Calculated properties

formula & symmetry & case & functional & result \\
\hline
Sr2SnO4 & Cmce & Na substituting for Sr, 1 in 8 & r²SCAN & a-axis lattice constant 5.728 angstrom; lattice parameter b 12.56 angstrom; unit cell dimension c 5.774 angstrom; doped-site bond distance d_avg, averaged over the 8 nearest neighbours 2.781 angstrom; relative change in volume per atom -0.146 % \\
SnGe3Si10 & R3m & - & r²SCAN & a-axis lattice constant 3.929 angstrom; unit cell dimension c 67.70 angstrom \\
CuIrBa & C2/m & - & r²SCAN & a-axis lattice constant 11.76 angstrom; lattice parameter b 4.446 angstrom; unit cell dimension c 6.153 angstrom \\
Pt2S2SeTe & P2/m & - & r2SCAN+rVV10 & a-axis lattice constant 6.388 angstrom; lattice parameter b 3.694 angstrom; unit cell dimension c 10.90 angstrom \\
AlGaCu4TiSc & P4/mmm & tin dopant on an aluminum site (Sn_Al), 1-in-4 replacement & r²SCAN & a-axis lattice constant 4.278 angstrom; unit cell dimension c 6.158 angstrom; doped-site bond distance d_avg, averaged over the 8 nearest neighbours 2.683 angstrom; relative change in volume per atom 1.467 % \\
SnTi3O7 & P21/m & - & HSE & a-axis lattice constant 6.551 angstrom; lattice parameter b 3.769 angstrom; unit cell dimension c 10.73 angstrom \\
TiVPtSe6 & Cm & - & rVV10 & a-axis lattice constant 13.60 angstrom; lattice parameter b 3.609 angstrom; unit cell dimension c 8.481 angstrom; mass density 6.388 g/cm³; mean NN distance 2.510 angstrom; cell angle beta (conventional cell) 106.5 deg \\
L21 SnCo2Mn & - & zinc dopant on a cobalt site (Zn_Co), 1-in-16 replacement & r²SCAN & a-axis lattice constant 5.993 angstrom; doped-site bond distance d_avg, averaged over the 8 nearest neighbours 2.678 angstrom; relative change in volume per atom 2.165 % \\
C15 Cr2Ta & - & copper dopant on a tantalum site (Cu_Ta), 1-in-8 replacement & r²SCAN & a-axis lattice constant 6.856 angstrom; doped-site bond distance d_avg, averaged over the 16 nearest neighbours 2.841 angstrom; relative change in volume per atom -1.613 % \\
C15 Co2Nb & Fd-3m & iridium dopant on a niobium site (Ir_Nb), 1-in-8 replacement & GGA-PBEsol & a-axis lattice constant 6.633 angstrom; doped-site bond distance d_avg, averaged over the 16 nearest neighbours 2.752 angstrom; relative change in volume per atom -0.825 % \\
IrSr6Ba8 & R-3 & - & r²SCAN & a-axis lattice constant 11.79 angstrom; unit cell dimension c 21.86 angstrom \\
CaRbCsCl4 & - & (100)-oriented film, thickness: approx. 8 Å & GGA-PBEsol & a-axis lattice constant 5.301 angstrom; lattice parameter b 16.67 angstrom; mean NN distance 2.840 angstrom; vertical height h between the lowest and highest atoms 5.769 angstrom \\